Calculated properties

molybdenum monoarsenide (MoAs) (space group P-6m2), -3% [0001] uniaxial strain, lateral dimensions fixed; optB86b-vdW; resistivity–mean free path product in the basal plane: 13.42 10⁻¹⁶ Ω m²; bulk resistivity × MFP, c direction: 9.956 10⁻¹⁶ Ω m²; E_strain: 19.52 meV/atom; stress along the uniaxial loading direction (positive for tension): -13.15 GPa
Ti2Nb (space group I4/mmm); r2SCAN; resistivity–mean free path product in the basal plane: 6.992 10⁻¹⁶ Ω m²; bulk resistivity × MFP, c direction: 5.675 10⁻¹⁶ Ω m²
Zn2PdMo (space group P4/mmm), using the NbPdZn2 cell parameters; PBEsol (remark: doubtful: it relaxed to a cell whose proportions differ from the given one's by over 8%); resistivity–mean free path product in the basal plane: 8.617 10⁻¹⁶ Ω m²; bulk resistivity × MFP, c direction: 10.70 10⁻¹⁶ Ω m²
MgAuTa2 (space group P4/mmm); r2SCAN; resistivity–mean free path product in the basal plane: 7.451 10⁻¹⁶ Ω m²; bulk resistivity × MFP, c direction: 19.07 10⁻¹⁶ Ω m²